Calculations on a (010)-oriented surface of LiWSbO6 [Pbcn] (2 O termination above Li, from the bulk band edges) with HSE06 yield a conduction band minimum below the vacuum level of 4.91 eV.
Measurements on PbTiO3 (P4mm) find an ionisation energy of 6.9 eV (valence band maximum relative to vacuum). Calculations on a (100)-oriented surface of tetragonal PbTiO3 [P4mm] (PbO termination above TiO2, from the bulk band edges) with HSE06 yield an IP of 4.97 eV.